Calculated properties

[r²SCAN+rVV10] As3 Cs1 Mg2 Mn2 in P4mm: theoretical band gap = 0.90 eV